DFT results

With r²SCAN+rVV10, we obtain for Si₂Te₂I (space group No. 2) a calculated minimum direct band gap of 1.89 eV and a calculated band-gap energy (incl. SOC) of 1.43 eV.
With r²SCAN with HSE06 band edges, we obtain for fluorine substituting for sulfur in GaInAg₂S₄ (space group No. 82) an ε(+/−) − Ev of 1.46 eV and an Ec − ε(+/−) of 0.37 eV.
With hybrid DFT (HSE06), we obtain for Cl on O's site in Mg3(BO3)F3 (space group P63/m) an ε(+/−) − Ev of 5.41 eV and an Ec − ε(+/−) of 2.18 eV.
With DFT (r2SCAN), we obtain for the (1 0 2) facet of AlAg₂BSe₄ (space group No. 82) (terminated by Se over Ag₂AlBSe, from the bulk band edges) an ionization potential of 5.8 eV.
With hybrid DFT (HSE06), we obtain for the (1 1 0) facet of LaSb₃O₉ (space group No. 63) (terminated by half a plane of O over half a plane of Sb, half a plane of O and 2 O, from the bulk band edges) an ionization potential of 8.4 eV.
With r²SCAN+rVV10 with HSE06 band edges, we obtain for interstitial H in SnO (space group Pmn21) an ε(+/−) − Ev of 1.55 eV and an Ec − ε(+/−) of 0.53 eV.
Calculations on an aluminum self-interstitial in β-AlGaO₃ (at the chemical potential limit most favorable to the defect) with r²SCAN with HSE06 band edges (remark: further charges may be stable) yield an energy of formation for net charge +3 with the electron chemical potential at the VBM of -5.02 eV, an energy of formation for net charge +2 with the electron chemical potential at the VBM of -1.13 eV and an energy of formation for net charge +1 with the electron chemical potential at the VBM of 2.51 eV.
With hybrid DFT (HSE06), we obtain for a defect pair of gallium substituting for silicon and interstitial hydrogen in zinc-blende SiGe (chemically ordered alloy) a spin magnetic moment in the 0 charge state of 0 μ_B and a spin magnetic moment in the -2 charge state of 0 μ_B.
Calculations on the (1 1 0) facet of Hg₅CsCl₁₁ (space group No. 12) (terminated by Cl over Cl and Hg, from the bulk band edges) with r²SCAN+rVV10 yield an electron affinity of 4.3 eV.
With r²SCAN+rVV10, we obtain for a random solid solution of MgZnSe (Mg content 10.4%) (space group No. 186) an average Mg–Se nearest-neighbor distance of 2.54 Å and an average Zn–Se nearest-neighbor distance of 2.45 Å.
With hybrid DFT (HSE06), we obtain for the (010) surface of CoAs2 (space group P21/c) (ending in As over Co, from the bulk band edges) an ionization potential of 5.4 eV.
Calculations on SnFe₂Br₆Cl₂ (space group No. 147) with hybrid DFT (HSE06) yield a calculated band gap energy Eg of the free-standing monolayer of 2.23 eV.